{"compound": "Be2CuPt", "space_group": "Fm-3m, #225", "method": "r2SCAN+rVV10", "mass per unit volume [g/cm^3]": 10.95, "E_hull (compound itself excluded from the hull) [meV/atom]": 12, "cohesive energy [eV atom⁻¹]": 4.97, "total density of states (TDOS) at EF [per eV per atom]": 0.29}
{"compound": "Zn2MgN2", "space_group": "P-3m1, #164", "method": "r²SCAN", "mass per unit volume [g/cm^3]": 5.60, "E_hull (compound itself excluded from the hull) [meV/atom]": 30, "cohesive energy [eV atom⁻¹]": 3.17}
{"compound": "BiAu4Ag2", "space_group": "Cmcm, #63", "method": "r²SCAN", "mass per unit volume [g/cm^3]": 14.62, "E_hull (compound itself excluded from the hull) [meV/atom]": 44, "cohesive energy [eV atom⁻¹]": 3.11, "total density of states (TDOS) at EF [per eV per atom]": 0.34}
{"compound": "Re3Pb3O11", "space_group": "Pn-3, #201", "method": "r²SCAN", "mass per unit volume [g/cm^3]": 10.22, "E_hull (compound itself excluded from the hull) [meV/atom]": 85, "cohesive energy [eV atom⁻¹]": 5.18, "total density of states (TDOS) at EF [per eV per atom]": 0.37}
{"compound": "CdNbTi2B4", "space_group": "P-6m2, #187", "method": "r²SCAN", "mass per unit volume [g/cm^3]": 6.22, "cohesive energy [eV atom⁻¹]": 5.94, "total density of states (TDOS) at EF [per eV per atom]": 0.365}
{"compound": "KTiO2", "space_group": "R-3m", "method": "r²SCAN", "mass per unit volume [g/cm^3]": 3.93, "E_hull (compound itself excluded from the hull) [meV/atom]": 103, "cohesive energy [eV atom⁻¹]": 5.39, "total density of states (TDOS) at EF [per eV per atom]": 0.22}
{"compound": "Ge2Nb2N5", "space_group": "P-3m1, #164", "method": "r²SCAN", "mass per unit volume [g/cm^3]": 6.25, "E_hull (compound itself excluded from the hull) [meV/atom]": 51, "cohesive energy [eV atom⁻¹]": 5.61, "total density of states (TDOS) at EF [per eV per atom]": 0.15}
{"compound": "FeNi2BeB2", "space_group": "Fmm2", "method": "r²SCAN", "mass per unit volume [g/cm^3]": 6.79, "E_hull (compound itself excluded from the hull) [meV/atom]": 131, "cohesive energy [eV atom⁻¹]": 5.23, "total density of states (TDOS) at EF [per eV per atom]": 0.50}
{"compound": "half-Heusler RuZrTe", "method": "r2SCAN+rVV10", "mass per unit volume [g/cm^3]": 8.61, "E_hull (compound itself excluded from the hull) [meV/atom]": -61, "cohesive energy [eV atom⁻¹]": 5.89}
{"compound": "Hf7AlN8", "space_group": "P3m1, #156", "method": "r²SCAN", "mass per unit volume [g/cm^3]": 12.47, "E_hull (compound itself excluded from the hull) [meV/atom]": 119, "cohesive energy [eV atom⁻¹]": 7.17, "total density of states (TDOS) at EF [per eV per atom]": 0.28}
{"compound": "AuRa2P", "space_group": "Fm-3m, #225", "method": "r2SCAN+rVV10", "mass per unit volume [g/cm^3]": 8.73, "E_hull (compound itself excluded from the hull) [meV/atom]": 19, "cohesive energy [eV atom⁻¹]": 3.61}
{"compound": "Ga2InAg3Se6", "space_group": "I-4, #82", "method": "r2SCAN+rVV10", "mass per unit volume [g/cm^3]": 5.71, "E_hull (compound itself excluded from the hull) [meV/atom]": 1, "cohesive energy [eV atom⁻¹]": 3.38}
{"compound": "WMoSe3S", "space_group": "P3m1", "method": "rev-vdW-DF2", "mass per unit volume [g/cm^3]": 7.65, "E_hull (compound itself excluded from the hull) [meV/atom]": 22}
{"compound": "KCsSb", "space_group": "Pnma, #62", "method": "r2SCAN+rVV10", "mass per unit volume [g/cm^3]": 3.92, "E_hull (compound itself excluded from the hull) [meV/atom]": 15, "cohesive energy [eV atom⁻¹]": 2.09}
{"compound": "YLa3N4", "space_group": "I-43m, #217", "method": "r²SCAN", "mass per unit volume [g/cm^3]": 6.62, "E_hull (compound itself excluded from the hull) [meV/atom]": 42, "cohesive energy [eV atom⁻¹]": 5.98}
{"compound": "Ta2Mg5CaO2N6", "space_group": "Pc, #7", "method": "GGA-PBEsol", "mass per unit volume [g/cm^3]": 6.30, "E_hull (compound itself excluded from the hull) [meV/atom]": 112}
{"compound": "AlTlTe2", "space_group": "I4/mcm, #140", "method": "r²SCAN", "mass per unit volume [g/cm^3]": 6.31, "E_hull (compound itself excluded from the hull) [meV/atom]": -79, "cohesive energy [eV atom⁻¹]": 3.12}
{"compound": "K2MgTe2", "space_group": "Cmc21", "method": "r2SCAN+rVV10", "mass per unit volume [g/cm^3]": 3.24, "E_hull (compound itself excluded from the hull) [meV/atom]": 36, "cohesive energy [eV atom⁻¹]": 2.93}
{"compound": "NiCs2O2", "space_group": "I4/mmm, #139", "method": "r2SCAN+U", "mass per unit volume [g/cm^3]": 4.50, "E_hull (compound itself excluded from the hull) [meV/atom]": -33}
{"compound": "CrLaCaO4F3", "space_group": "Cc, #9", "method": "r²SCAN", "mass per unit volume [g/cm^3]": 4.22, "E_hull (compound itself excluded from the hull) [meV/atom]": 99, "cohesive energy [eV atom⁻¹]": 5.57}
{"compound": "CdYLa6", "space_group": "R32, #155", "method": "r²SCAN", "mass per unit volume [g/cm^3]": 6.23, "cohesive energy [eV atom⁻¹]": 3.66}
{"compound": "Ag3Ge2Si3P6", "space_group": "I-43m, #217", "method": "r²SCAN", "mass per unit volume [g/cm^3]": 4.61, "E_hull (compound itself excluded from the hull) [meV/atom]": -36, "cohesive energy [eV atom⁻¹]": 3.77}
{"compound": "tetragonal germanium disulphide", "space_group": "I-42d, #122", "method": "r2SCAN+rVV10", "mass per unit volume [g/cm^3]": 3.25, "cohesive energy [eV atom⁻¹]": 3.80, "measured": "GeS2 (phase not stated): density = 3.01 g/cm³, cohesive energy = 3.63 eV per atom (heats of formation)"}
{"compound": "Ni3H2Se", "space_group": "P4/nmm", "method": "GGA-PBEsol", "mass per unit volume [g/cm^3]": 7.26, "E_hull (compound itself excluded from the hull) [meV/atom]": 11, "total density of states (TDOS) at EF [per eV per atom]": 0.64}
{"compound": "PtOs3SrSb12", "space_group": "R-3, #148", "method": "r²SCAN", "mass per unit volume [g/cm^3]": 9.27, "E_hull (compound itself excluded from the hull) [meV/atom]": -40, "cohesive energy [eV atom⁻¹]": 4.01}
{"compound": "Ta9W", "space_group": "P4/m", "method": "r²SCAN", "mass per unit volume [g/cm^3]": 16.91, "E_hull (compound itself excluded from the hull) [meV/atom]": 9, "cohesive energy [eV atom⁻¹]": 7.98, "total density of states (TDOS) at EF [per eV per atom]": 1.10}
{"compound": "ZnCuLaAs2", "space_group": "P3m1, #156", "method": "r²SCAN", "mass per unit volume [g/cm^3]": 6.56, "E_hull (compound itself excluded from the hull) [meV/atom]": 2, "cohesive energy [eV atom⁻¹]": 3.86}
{"compound": "cubic quadruple perovskite Mn7LaO12", "method": "r²SCAN", "mass per unit volume [g/cm^3]": 5.73, "E_hull (compound itself excluded from the hull) [meV/atom]": 5, "cohesive energy [eV atom⁻¹]": 5.35, "total density of states (TDOS) at EF [per eV per atom]": 0.15}
{"compound": "As2Te2S", "space_group": "R-3m, #166", "method": "r2SCAN+D4", "mass per unit volume [g/cm^3]": 5.63, "E_hull (compound itself excluded from the hull) [meV/atom]": 35}
{"compound": "epsilon-Cu15Si4", "method": "r²SCAN", "mass per unit volume [g/cm^3]": 7.97, "E_hull (compound itself excluded from the hull) [meV/atom]": 2, "cohesive energy [eV atom⁻¹]": 4.14, "total density of states (TDOS) at EF [per eV per atom]": 0.20, "measured": "density = 7.78 g/cm³ (cubic)"}
{"compound": "Ti3Mg12CO13N", "space_group": "P3m1, #156", "method": "r²SCAN", "mass per unit volume [g/cm^3]": 3.93, "E_hull (compound itself excluded from the hull) [meV/atom]": 15, "cohesive energy [eV atom⁻¹]": 5.55, "total density of states (TDOS) at EF [per eV per atom]": 0.09}
{"compound": "WAs2Te2", "space_group": "P3m1, #156", "method": "r2SCAN+rVV10", "mass per unit volume [g/cm^3]": 7.20, "cohesive energy [eV atom⁻¹]": 3.94}